Calculated properties

## CrMg3O6 (space group #146)
MS2 results
enthalpy of formation: -2.29 eV atom⁻¹

## In2ZnY (space group #129)
DFT (r2SCAN) results
enthalpy of formation: -0.40 eV atom⁻¹

## ordered MgSe0.125Te0.875 (space group #25), +4.5% [010] uniaxial strain
DFT-LDA results
me*: 0.15 m0

## CS14 (space group R-3m)
DD-RSH-CAM results
calculated minimum direct band gap: 4.875 eV

## Lu8AsP3Sb4 (space group I4/mmm)
PET-OMat-S (machine-learned potential) results
K0: 72 GPa

## NbNiSi (space group P4/nmm)
BEEF-vdW results
N(E) within ~0.2 eV of EF: 0.818 states/eV per atom
relative total energy (Pnma phase taken as zero): 39.48 meV/atom

## Ta2SnTe3S3 (space group Cm)
optPBE-vdW results
remark: doubtful
N(E) within ~0.2 eV of EF: 0.384 states/eV per atom

## SrLaRu2Ge2 (space group P4mm), +6.75% shear strain between [100] and [001]
v2-sregTM results
N(E) within ~0.2 eV of EF: 0.739 states/eV per atom